Simulation summary

| Formula | Symmetry | Functional | Remark | Alloy formation enthalpy from the P21/m parent compounds LuHOSe and ScHOSe [meV per atom] |
|---|---|---|---|---|
| Lu3ScH4O4Se4 | Cm | BEEF-vdW | doubtful: it includes the strain energy of another functional's geometry | 3.461 |